Simulation summary

## Sc2Sb2Se2STe3, sheet
DFT-PBEsol results
average nearest-neighbour interatomic distance: 2.710 Å
thickness between the outermost atoms: 6.894 Å
lattice constant a: 7.909 Å
lattice parameter b: 14.18 Å
average distance between Se and its 3 nearest neighbours: 2.726 Å
average distance between S and its 3 nearest neighbours: 2.600 Å

## beta-Si3N4
r2SCAN+D4 results
calculated max. energy gap near EF: 4.981 eV
calculated HOMO-LUMO gap: 4.981 eV
experiment: Si3N4 (amorphous): band gap 5.0 eV (approximate value)

## VCr2O6 (P42/mnm), Bi substituting for V, 1 in 4
DFT (r2SCAN) results
total magnetic moment per cell: 20 μ_B
largest single-site spin moment (m_max): 2.482 μ_B

## Y2Sc2InGaN6 (C2)
MACE-MPA-0 (machine-learned potential) results
Hill shear modulus: 68.85 GPa
VRH Young's modulus: 176.5 GPa
max. Γ phonon freq. (computed cell): 600.9 1/cm
ΔH_mix relative to YScInN3 (Imm2) and YScGaN3 (Imm2): 1.838 meV per atom

## MnCdCl4 (C2/m, No. 12)
rev-vdW-DF2 results
remark: doubtful
mh* (harmonic average over directions): 1.624 m_e

## Mg5PbTeSSe4 (Cm, No. 8)
B3LYP results
calculated bandgap energy: 2.7 eV

## InGaN2 (Cm)
GFN1-xTB (tight binding) results
cell volume per atom: 15 Å3/atom

## AlCu (C2/m)
DFT (r2SCAN) results
remark: doubtful
DOS within ~0.4 eV of EF: 0.317 states/eV per atom

## Sr2Ca2SiGe (Pmn21)
PET-OMAD-S+D3(BJ) (machine-learned potential) results
cell volume per atom: 28 Å3/atom

## Al4CuTi (I4/mmm, No. 139), point defect Ni_Cu, substituted fraction x = 1/4
DFT (LDA) results
remark: doubtful
DOS within ~0.4 eV of EF: 0.775 states/eV per atom

## NaPd3 (I4/mmm), Au substituting for Pd (site 1 of 2), 1 in 24
PET-OMat-S (machine-learned potential) results
ΔE_sub: -0.4 eV

## rock-salt HfN, point defect Vac_N^0, 32-atom host supercell
DFT-PBE results
average outward breathing displacement of the defect's nearest neighbours: -0.011 Å
largest host-atom relaxation distance: 0.029 Å

## Ni3CoSi8 (Cmmm, No. 65), point defect Au_Ni (site 1 of 2), substituted fraction x = 1/6
SevenNet-0 (machine-learned potential) results
ΔE_sub: 1.7 eV

## (001)-oriented PbGe5 surface (C2/m, No. 12), 9.8-Å-thick slab
RPBE+D3 results
vacuum work function: 4.5 eV

## (100)-oriented Pt2Ge3 surface (Pnma, No. 62), 8.2-Å-thick slab
DFT (r2SCAN) results
vacuum work function: 5.0 eV

## Ba2N (R-3m)
DFT (r2SCAN) results
remark: doubtful
E_form: -0.6 eV per atom